Computed values

Formula	Case	Method	Remark	Weakest principal silicon-29 hyperfine coupling [MHz]	Middle principal silicon-29 HFC value by magnitude [MHz]	²⁹Si principal hyperfine coupling constant of largest magnitude [MHz]
Si	pair made of O at an interstitial site and In on a lattice site, charge 0, spin 1/2, about Cs symmetry, nucleus: Si with 4 Si at 2.35 to 2.36 Å, 5.82 Å from the atom with the most spin	hybrid DFT (HSE06)	the isotropic part lacks core polarization	-12.1	-13.6	-28.4
α-quartz SiO₂	pair made of Sn incorporated on the Si sublattice and C incorporated on the O sublattice, charge +1, spin 1/2, about C1 symmetry, nucleus: Si with 4 O at 1.59 to 1.70 Å, 2.93 Å from the atom with the most spin	hybrid DFT (HSE06)	this charge is never the stable one; the isotropic part lacks core polarization	-21.1	-21.2	-27.2
4H-SiC	Co incorporated on the Si sublattice, 4H polytype, charge -2, spin 3/2, on the hexagonal site of Si, about C3v symmetry, nucleus: Si with 4 C at 1.82 to 1.91 Å, 3.07 Å from the atom with the most spin, mean of 3 alike	hybrid DFT (HSE06)	the isotropic part lacks core polarization	-2.95	-3.46	-4.79
β-Si₃N₄	pair made of a N vacancy and Al incorporated on the Si sublattice, charge +1, spin 1/2, on the N site with 3 Si at a mean 1.73 Å, about Cs symmetry, nucleus: Si with 3 N at 1.69 Å, with the most spin, mean of 2 alike	hybrid DFT (HSE06)	this charge is never the stable one; the isotropic part lacks core polarization	-125	-125	-183